DFT-r2SCAN run on hexagonal Mn2AsP (space group P-6m2, No. 187) finished: formation energy per atom = -0.48 eV/atom
DFT-r2SCAN run on RbInO2 (space group R-3m) finished: formation energy per atom = -1.74 eV/atom
DFT-r2SCAN run on triclinic Zr3V4Fe2 (space group P-1, No. 2) finished: formation energy per atom = -0.07 eV/atom
DFT-r2SCAN run on SrPd3Ga5 (space group Cmcm) finished: formation energy per atom = -0.58 eV/atom
DFT-r2SCAN run on tetragonal KPuF4 (space group P4/mmm, No. 123) finished: formation energy per atom = -3.79 eV/atom
r2SCAN+rVV10 run on orthorhombic RbKPtP2 (space group Cmcm, No. 63) finished: formation energy per atom = -0.62 eV/atom
r2SCAN+U run on tetragonal NaPuCl4 (space group P4/mmm, No. 123) finished: formation energy per atom = -2.31 eV/atom
DFT-r2SCAN run on cubic HfFe4In (space group F-43m, No. 216) finished: formation energy per atom = -0.11 eV/atom
r2SCAN+U run on rhombohedral MnPtF6 (space group R-3, No. 148) finished: formation energy per atom = -2.13 eV/atom
r2SCAN+rVV10 run on tetragonal Rb4Hg3Cl10 (space group I4/mmm, No. 139) finished: formation energy per atom = -1.54 eV/atom
DFT-r2SCAN run on trigonal Rb3CmV2O8 (space group P-3m1, No. 164) finished: formation energy per atom = -2.73 eV/atom
DFT-r2SCAN run on CaSeO3 (space group P21/m) finished: formation energy per atom = -1.99 eV/atom
r2SCAN+rVV10 run on orthorhombic Ba3SiBr2 (space group Immm, No. 71) finished: formation energy per atom = -1.52 eV/atom
DFT-r2SCAN run on Ti10Sb7 (space group P-31m) finished: formation energy per atom = -0.57 eV/atom
DFT-r2SCAN run on Tl2Cu2S3 (space group Pnma) finished: formation energy per atom = -0.32 eV/atom
r2SCAN+rVV10 run on trigonal Cs2GdTmS4 (space group P-3m1, No. 164) finished: formation energy per atom = -2.16 eV/atom
DFT-r2SCAN run on Li2CaLuF8 (space group I-4) finished: formation energy per atom = -3.53 eV/atom
r2SCAN+U+rVV10 run on monoclinic Mn2AuBr8 (space group C2/m, No. 12) finished: formation energy per atom = -0.66 eV/atom
DFT-r2SCAN run on orthorhombic YIrAl4 (space group Pmma, No. 51) finished: formation energy per atom = -0.74 eV/atom
r2SCAN+rVV10 run on triclinic C11H16ClNO3 (space group P-1, No. 2) finished: formation energy per atom = -0.37 eV/atom
r2SCAN+rVV10 run on orthorhombic Cs2CrVS4 (space group Fddd, No. 70) finished: formation energy per atom = -1.25 eV/atom
DFT-r2SCAN run on Rb3IO5 (space group Cmcm) finished: formation energy per atom = -1.24 eV/atom
r2SCAN+rVV10 run on monoclinic Tl2PbNpCl8 (space group P2/m, No. 10) finished: formation energy per atom = -1.63 eV/atom
DFT-r2SCAN run on monoclinic Fe2PSe3 (space group Pm, No. 6) finished: formation energy per atom = -0.29 eV/atom